First-principles data

rev-vdW-DF2 gives the reaction RuOF4* + AlH2* → RuOF3* + AlH2F* on Ru(0001) (remark: this method missed its lab check; a lower minimum lies just before the saddle; further bonds break past the saddle; the top lies below the separated reactants or products) an activation energy E$_{a}$ (reference: reactants adsorbed separately) of -0.56 eV.

optB88-vdW//rev-vdW-DF2 gives the surface step N$_{2}$H$_{4}$* + O* → NH$_{2}$NH* + OH* on an Mo(110) slab carrying 6.2 preadsorbed O atoms per nm² (A = 1.12 nm²) (remark: the same calculation in rev-vdW-DF2 missed its lab check on clean surfaces' barriers) an activation energy E$_{a}$ (reference: reactants adsorbed separately) of 0.84 eV, an E$_{TS}$ − E(separately adsorbed products) of 1.35 eV and a transition-state destabilization relative to the clean surface, both energies referenced to the gas (positive = less stable) of 0.55 eV.